Computed values

Task: estimate the HISS result for the point defect Mn(Zr) in monoclinic ZrO₂ (P2₁/c) (total spin moment of 3 μB in the 0 charge state and 4 μB in the -1 charge state) (remark: such barriers missed their lab check, and real ones can be far lower).
Answer: Marcus barrier for electron capture in charge state 0 1.25 eV

Task: estimate the DFT-HSE06 result for a V(Hf)-W(Hf) pair in baddeleyite-type HfO₂ (total spin moment of 0 μB in the 0 charge state and 1 μB in the -1 charge state) (remark: one charge is never the lowest (negative U); the carrier changes its orbital on the way; one vibration describes it poorly; the host also self-traps holes; from an extrapolated curve; such barriers missed their lab check, and real ones can be far lower).
Answer: Eb (Marcus), hole capture, q = -1 0.18 eV

Q: What does DFT-r2SCAN give for an Oᵢ-Zn(Si) pair in diamond cubic Si (total spin moment of 0 μB in the 0 charge state and 1 μB in the -1 charge state, with a metastable structure in the 0 charge state) (remark: such barriers missed their lab check, and real ones can be far lower)?
A: The Marcus barrier for electron capture in charge state 0 is 0.01 eV and the Eb (Marcus), hole capture, q = -1 is 0.04 eV.

Task: estimate the DD-r²SCAN result for the point defect As(N) in wurtzite AlN (total spin moment of 1 μB in the +1 charge state and 0 μB in the 0 charge state) (remark: such barriers missed their lab check, and real ones can be far lower).
Answer: Eb (Marcus), hole capture, q = 0 0.22 eV